DFT-HSE06 gives SmKSe2 (space group No. 166) a largest single-site spin moment (m_max) of 5.225 Bohr magnetons.
OFR2 gives K2ReF6 (space group P-3m1) a largest single-site spin moment (m_max) of 2.495 Bohr magnetons.
BEEF-vdW predicts that MoLaO4 (space group No. 88) has a largest single-site spin moment (m_max) of 0.741 Bohr magnetons.
DFT-r2SCAN gives NiSeO3 (space group No. 62) (-3% biaxial strain in the (001) plane) (remark: not the ground state) a largest single-site spin moment (m_max) of 1.694 Bohr magnetons, a strain energy of 12.28 meV/atom and a half-trace of the in-plane stress tensor (compression negative) of -6.248 GPa. When unstrained NiSeO3 (perovskite, Pnma) is measured, the ordered moment is 2.11 μB (for Ni, 2.3 K, neutron powder diffraction).